gas-phase reaction Si(CH3)3(N(CH3)2) + cyclo[CH2SiH2CH2SiH2] → Si(CH3)3(CH2SiH2CH2SiH2N(CH3)2), second reactant: a molecular model of a carbosilane ring of two Si; surface modeled: a low-k organosilicate by PW6B95-D3(BJ)//ωB97X-D3(BJ) (remark: not checked against measurements) => reaction enthalpy at 298 K -89.7 kJ/mol
the reaction CNH* → NH* + C* on Si-terminated CoSi2(111) by rev-vdW-DF2 (remark: this method missed its lab check; the surface itself rearranges) => activation barrier from the adsorbed reactant 1.59 eV
gas-phase dissociative attachment (e + SbO(OH)2 → OH⁻ + SbO(OH)) by B2GP-PLYP-D3(BJ)//ωB97X-D3(BJ) (remark: not checked against measurements) => thermochemical threshold energy at 0 K -0.06 eV
RhCl(CO)2(ad) + SiH3(ad) → Rh(CO)2(ad) + SiH3Cl(ad) on RhSi(011) (MnP prototype, Si termination, b < a < c) by rev-vdW-DF2 (remark: this method missed its lab check; further bonds break past the saddle) => activation barrier from the separately adsorbed reactants 0.95 eV
isolated neutral Li–Ag atom pair, lowest-energy electronic solution found, head-on encounter, energy as ECM by scalar-relativistic Hartree-Fock (remark: not checked against measurements) => distance of closest approach (at 1 eV) 1.789 Å, distance of closest approach (at 3 eV) 1.557 Å, distance of closest approach (at 10 eV) 1.253 Å, distance of closest approach (at 30 eV) 0.993 Å, distance of closest approach (at 100 eV) 0.725 Å, distance of closest approach (at 300 eV) 0.506 Å
gaseous YH2(OH), name: dihydrido(hydroxo)yttrium by binary-encounter-Bethe (BEB) theory on Hartree-Fock orbitals with an ωB97M-V threshold (remark: not checked against measurements; Hartree-Fock's electronic state may differ from DFT's) => peak total electron-impact ionization cross section 7.49 Å², electron energy at the peak of the ionization cross section 67 eV
a-InGaZnO4, O atom (bonded to 1 In, 1 Ga and 1 Zn; 2.81 Å from the defect) at interstitial H (charge -1; as H on metal; nearest metals In at 1.9 Å, In at 2.0 Å, Ga at 3.2 Å, Ga at 3.3 Å and Ga at 3.4 Å) by HSE06 on r2SCAN geometries (remark: such values missed their lab check; a learned potential made the glass; usually not the lowest form at this charge; includes a lasting rearrangement of the glass) => quadrupole coupling C_Q of ¹⁷O 5.02 MHz
tetragonal BaTiO3 in P4mm, Co on Ti's site by r2SCAN with HSE06 band edges (remark: the perfect host is probably unstable at 0 K; a charge may not be stable; this method missed its lab check) => lowest stable charge -3 e
fully OH-covered 4H-SiC(0001) with one OH on each top Si site, reaction O-H* + HfCl4 → O-HfCl3* + HCl, supercell area 0.98 nm², p_gas = 10 Pa by transition-state theory on optB88-vdW//r2SCAN+rVV10 (remark: r2SCAN+rVV10 missed its lab check on sticking probabilities; an unconfirmed saddle; on the hexagonally stacked one of this polytype's two terraces; with estimated vibrations) => log10 of the net rate per site in s⁻¹, ignoring competing reactions (150 °C) 4.2, log10 of the net rate per site in s⁻¹, ignoring competing reactions (250 °C) 4.1, log10 of the net rate per site in s⁻¹, ignoring competing reactions (350 °C) 4.1, log10 of the net rate per site in s⁻¹, ignoring competing reactions (450 °C) 4.0
gaseous RhI(CO)2⁺, cation of: dicarbonyliodorhodium by ωB97M-V//ωB97X-D3(BJ) => ground-state spin multiplicity 2
polar orthorhombic HfO2 (No. 29) with Sr on 6.25% of cation sites, filling adjacent cation planes perpendicular to the b axis one after another, and compensating vacancies on 3.12% of O sites, unstressed Hf30Sr2O62 supercell, single-domain, long axis labelled 1, positive 3 along the polarization relative to the fluorite parent phase by HSE06 hybrid DFT (remark: not checked against measurements) => piezoelectric constant e33 -1.53 C/m², piezoelectric constant e31 -2.51 C/m², piezoelectric constant e32 -1.63 C/m², piezoelectric constant e15 -0.69 C/m², piezoelectric constant e24 0.22 C/m²
Si3H8 on the Ni/Si-terminated (111) facet of NiSi after preadsorption of 1.9 Cp rings per nm², cell cross-section 1.54 nm^2 by r2SCAN+rVV10//rev-vdW-DF2 (remark: the same calculation in rev-vdW-DF2 missed its lab check on clean surfaces) => adsorption energy (negative if bound) -0.58 eV
ferroelectric orthorhombic HfO2, Cr-for-Hf substitution by r2SCAN with HSE06 band edges (remark: this method missed its lab check on levels) => zero phonon line (electron capture at charge 0) 4.12 eV, relaxation energy (electron capture at charge 0) 1.18 eV, mean phonon energy (electron capture at charge 0) 71 meV, lower bound on the Huang Rhys factor (electron capture at charge 0) 16.8, classical barrier to nonradiative capture (electron capture at charge 0) 1.81 eV, emission width at 300 K (electron capture at charge 0) 0.73 eV
ligand-exchange equilibrium [Ce(H2O)8]³⁺ + HO2⁻ ⇄ [Ce(HO2)(H2O)6]²⁺ + 2 H2O in aqueous medium, ligand, in any protonation state: peroxide by LC-ωPBE-D3(BJ)/SMD//B3LYP-D4 with no outer waters (remark: the same calculation in ωB97M-V/SMD missed its lab check; the method's mean absolute error on like measurements is 8.8 log units) => log10 of the binding constant at 25 °C 14.0
electron-induced cleavage of a free Ru(NH2)2 molecule into neutral Ru(NH2), the NH2⁺ fragment ion and 2 outgoing electrons by ωB97M-V//ωB97X-D3(BJ) (remark: not checked against measurements; a ground state's spin is unsure) => thermochemical threshold energy at 0 K 14.19 eV
TiN(111), with a full layer of O in the places of the next N, and H on one O in three, Hf atom (in Cl3Hf; bonded to 3 Cl, and to 3 O of the surface) of the adsorbed product of the step O-H* + HfCl4 → O-HfCl3* + HCl, coverage 1.08 per nm² by r2SCAN on r2SCAN+rVV10 geometries (remark: an idealized termination; the product may have lower forms) => Bader charge of Hf (ground state) 2.49 e, Bader charge of Hf (with the core hole, counting its charge) 2.39 e, adsorbate's gain of Bader electrons with the core hole (which overstates the charge transfer) 0.82
isolated neutral Fe–Tc atom pair, lowest-lying state found, unrestricted orbitals by scalar-relativistic r2SCAN => expectation value of S² (1.2 Å apart) 3.76, expectation value of S² (1.3 Å apart) 3.77, expectation value of S² (1.4 Å apart) 0.78, expectation value of S² (1.5 Å apart) 0.76, expectation value of S² (1.6 Å apart) 3.78, expectation value of S² (1.8 Å apart) 4.80
Mo(110) at a terrace loading of 5.4 Cl/nm², etch step *MoOCl2 + *Cl → MoOCl3(g) (the Mo is an adatom, and takes Cl from the terrace), 1.12 nm^2 surface supercell by transition-state theory on rev-vdW-DF2//r2SCAN+rVV10 (remark: not checked against measurements; a structure isn't fully relaxed; the products lie above the transition state; the saddle may be that of another motion) => log10 of the rate constant of crossing the barrier in s⁻¹ (from an intermediate, 25 °C) 6.5, log10 of the rate constant of crossing the barrier in s⁻¹ (from an intermediate, 250 °C) 9.2, log10 of the rate constant of crossing the barrier in s⁻¹ (from an intermediate, 600 °C) 10.6
BBB adsorbed on Al/Ir-terminated IrAl(110) by r2SCAN+rVV10//rev-vdW-DF2 (remark: the same calculation in rev-vdW-DF2 missed its lab check) => formation energy (against BH3(g) and H2(g)) -2.58 eV
heavily bismuth-doped 3C-SiC (F-43m, doping concentration 3.0×10²¹ cm⁻³, 6.25% C-site substitution), without spin-orbit coupling, periodic arrangement of neutral dopant atoms, undoped bulk r2SCAN cell dimensions by HSE06 on r2SCAN geometries (remark: not checked against measurements) => calculated band gap of the undoped host 2.223 eV
one F atom replacing one O atom in amorphous In-Ga oxide (In:Ga atomic ratio 1:2), O site originally coordinated by three Ga (1.93, 1.95, 1.97 Å) and one In (2.15 Å), EF at the CBM, referenced to ½F2 and ½O2 by r2SCAN meta-GGA (remark: a learned potential made the glass; not checked against measurements; one site in one model; may include the glass's own relaxation) => formation energy (charge +1) -1.07 eV
bare WC(0001), ending in W, etch step CH3F(g) → CH2 (on 3 W) + F (on 1 W) + H (on 3 W) (CH3F breaking its C-F bond), 0.88 nm² cell by RPBE//r2SCAN+rVV10 (remark: not checked against measurements) => adsorption energy before reaction (negative if bound) 0.12 eV, reaction energy (from the separated reactants to the product) -1.76 eV
the reaction CuCl* → Cu* + Cl* on Al-terminated θ-CuAl2(001) precovered with 21.9 Cu per nm², 1.46 nm² cell by RPBE//rev-vdW-DF2 (remark: the surface itself rearranges; the layer rearranges into a lower form than its reference; the layer has a lower arrangement that the search missed; the layer is metastable; no saddle was found on the path; a reactant or product has no intact minimum) => energy of the proposed path's top above the separately adsorbed products 0.35 eV
In-Ga-Zn oxide (amorphous, 4:2:3 metal atomic ratio), O atom (neighbours Zn at 1.90 Å (which has 4 O), Zn at 1.95 Å (4 O), In at 2.20 Å (5 O), In at 2.32 Å (6 O); 2.52 Å from the defect) at an O vacancy holding one H (charge -1; as H on metal; the missing O was bonded to 1 In, 1 Ga and 2 Zn; nearest metals In at 1.4 Å, In at 2.1 Å, In at 2.1 Å, Zn at 3.0 Å and Ga at 3.4 Å) by r2SCAN meta-GGA (remark: such values missed their lab check; a learned potential made the glass; metals trap two of the electrons, and in HSE06 such forms are almost never as stable as charge +1) => quadrupole coupling C_Q of ¹⁷O -1.79 MHz, field-gradient asymmetry η 0.30
an isolated pair of neutral As and Nb atoms, lowest electronic state found, classical scattering by the repulsive part of the potential, by centre-of-mass energy by scalar-relativistic MP2 (remark: not checked against measurements) => momentum-transfer cross section (at 100 eV) 4.48 Å², momentum-transfer cross section (at 300 eV) 2.78 Å², momentum-transfer cross section (at 1000 eV) 1.48 Å², momentum-transfer cross section (at 3000 eV) 0.797 Å²
the gas-phase oxidative addition Ru(C2H5)Cp(CO) + SiH2Cl2 → Ru(SiH2Cl)(C2H5)CpCl(CO) by transition-state theory with Eckart tunneling on ωB97M-V//ωB97X-D3(BJ) (remark: this method missed its lab check on rates; part of the path wasn't followed, so the barrier may be higher; may be far slower at low pressure) => log10 of the reaction probability per collision (100 °C, high-pressure limit) -8.7, log10 of the reaction probability per collision (200 °C, high-pressure limit) -8.2, log10 of the reaction probability per collision (300 °C, high-pressure limit) -7.8, log10 of the reaction probability per collision (400 °C, high-pressure limit) -7.6
OH-covered a-SiO2 with 4.1 OH nm⁻², reaction O-H* + Sn(NMe2)4 → O-Sn(NMe2)3* + HNMe2 (first ligand exchange), periodic surface cell, 1.45 nm² by rev-vdW-DF2//r2SCAN+rVV10 (remark: not checked against measurements; one patch of a glass that a learned potential made) => adsorption energy before reaction (negative if bound) -1.58 eV, reaction energy (from the separated reactants to the separated products) -1.46 eV, reaction energy (from the separated reactants to the separated products, at the best site found) -1.54 eV, reaction energy (from the separated reactants to the adsorbed products, before desorption) -1.87 eV, desorption energy of the gaseous product 0.41 eV
gaseous CH3CHF, name: 1-fluoroethyl radical by B2GP-PLYP-D3(BJ)//ωB97X-D3(BJ) => adiabatic ionization energy 7.86 eV, adiabatic electron affinity -0.03 eV
MgAl2O4 (amorphous), reaction Al-O + H2O → Al-OH + H-O of one molecule with one Al-O bond, representative scissile bond of 1.78 Å, attacked Al center 4-fold coordinated by O, departing O 3-fold by Al, angled 112° and 117° from that bond by r2SCAN+rVV10 (remark: a learned potential made the glass; other bonds change too; the attacked bond doesn't fully break) => zero-point correction to the reaction energy (from the free gas and the empty glass) 0.14 eV
diamond-cubic Ge in Fd-3m, Bi on Ge's site by DD-RSH-CAM (remark: this method missed its lab check) => highest stable charge 1 e, lowest stable charge 0.00 e
initially bare Cu(100), after adsorbing 11.8 H per nm², 1.01 nm² cell by r2SCAN+rVV10 => number of broken back bonds in the cell 0.0
interstitial H in amorphous In-Zn oxide (In:Zn = 1:2), 156-atom sample no. 3, Fermi level at the conduction band minimum, against ½H2 by HISS (remark: a learned potential made the glass; the activation energy is too high, to judge by measurements; the highest saddle's energy is only estimated) => lowest formation energy plus long-range migration barrier (charge +1) 0.39 eV